When In as a dilute alloying solute in Al7Ag2Y3 (R-3m) is calculated with r²SCAN (remark: it replaces Al; with a chemical potential of -0.44 eV for the replaced atom), the solution enthalpy referenced to the pure solute element is -0.08 eV.